formula & symmetry & theory & result & measured \\
\hline
antimony(III) sulfide (Sb$_{2}$S$_{3}$) & P2$_{1}$/m & r2SCAN+rVV10 & D$_{calc}$ 4.31 g/cm3; cohesive energy 3.25 eV/atom & Sb2S3 (Pnma): cohesive energy = 3.12 eV per atom (heats of formation); Sb2S3 (black, Pnma): density = 4.64 g/cm³ (298 K) \\
silver(I) tricyanomethanide (AgC$_{4}$N$_{3}$) & Ima2 & DFT-r2SCAN & D$_{calc}$ 2.57 g/cm3; decomposition energy ΔE$_{d}$ (compound minus competing phases) 507 meV/atom; cohesive energy 5.46 eV/atom & - \\
Li$_{7}$SbS$_{2}$ & I4$_{1}$md & DFT-PBE & D$_{calc}$ 2.35 g/cm3; decomposition energy ΔE$_{d}$ (compound minus competing phases) 49 meV/atom; cohesive energy 3.03 eV/atom & - \\
Mn4BeAl3 & P4/mmm & DFT-r2SCAN & D$_{calc}$ 4.89 g/cm3; decomposition energy ΔE$_{d}$ (compound minus competing phases) 57 meV/atom; cohesive energy 3.67 eV/atom; density of states at the Fermi energy 0.32 per eV per atom & - \\
LuSBr & Pmmn & DFT-PBE & D$_{calc}$ 4.84 g/cm3; decomposition energy ΔE$_{d}$ (compound minus competing phases) -19 meV/atom; cohesive energy 4.84 eV/atom & density = 5.67 g/cm³ (FeOCl type, X-ray density) \\
LiN & Pmmm & DFT-r2SCAN & D$_{calc}$ 1.86 g/cm3; decomposition energy ΔE$_{d}$ (compound minus competing phases) 22 meV/atom; cohesive energy 3.55 eV/atom; density of states at the Fermi energy 0.19 per eV per atom & - \\
KNaO & C2/m & DFT-r2SCAN & D$_{calc}$ 2.43 g/cm3; cohesive energy 2.80 eV/atom & - \\
LaAsO$_{3}$ & P2$_{1}$/m & DFT-PBE & D$_{calc}$ 6.00 g/cm3; decomposition energy ΔE$_{d}$ (compound minus competing phases) -32 meV/atom; cohesive energy 5.74 eV/atom & - \\